Formula	Space group	Case	Theory	Result
AlIrLa	P-62m	-	PBEsol	elastic modulus C33 179.1 GPa; elastic modulus C44 48.43 GPa; ν_H 0.355; longitudinal sound speed in the polycrystalline material 4.043 km/s; v_t (polycrystal) 1.919 km/s; elastic-constant Debye temperature T_D 235.6 K
InAuZr	F-43m	-	HSE06	theoretical largest E_g near the Fermi energy 0.693 eV; theoretical energy of the lowest unoccupied state relative to the highest occupied state 0.693 eV
ZnAuSrSi2	I-4m2	neutral V_Sr center, 25-atom cell	LDA	density of states N(E) averaged over approximately E_F ± 0.4 eV 0.290 states/eV per atom
Ta2Se	P4/nmm	Fe_Ta center (14-fold site), 1 in 16	HSE12s	net spin magnetic moment per cell 4.074 Bohr magnetons; maximum atom-resolved spin moment 3.486 Bohr magnetons
GaAlMgO4	Imma	-	SG4	bulk modulus B_0 184 GPa
AuTa8	I4/mmm	-	PBEsol	bulk modulus B_0 212 GPa
Ni2Ge	P63/mmc	Mo_Ge center, 8.33% Mo	MGGAC	density of states N(E) averaged over approximately E_F ± 0.4 eV 0.575 states/eV per atom
CuPd2Pt3 (10-10) surface	P-3m1	7.1 Å film	LDA	vacuum work function 5.62 eV
Ru2LaGeSi	I4mm	neutral V_La center, 25-atom cell, from the pure elements	r²SCAN	formation energy 5.02 eV
Hf2BN	Cmcm	neutral V_Hf center (5-fold site), 32-atom cell, from the pure elements	r²SCAN	formation energy 2.23 eV
V2CaO6	C2/m	-	r²SCAN	average nearest-neighbor distance around V (CN = 5) 1.821 Å
Ga2Mg5Ba (0 1 0) surface	Immm	12.2 Å film	mBEEF	vacuum work function 3.35 eV